Formula; Space group; Theory; Result
Ba₂Cu₅F₁₄; C2/c; r²SCAN+U; "nearest neighbours (Cu–F) 1.87 Å; nearest neighbours (Ba–F) 2.63 Å"
Ba2Pd4AgBi3; P-4m2; r²SCAN+rVV10; "nearest neighbours (Pd–Bi) 2.73 Å; nearest neighbours (Pd–Ag) 2.74 Å; nearest neighbours (Ba–Ag) 3.61 Å"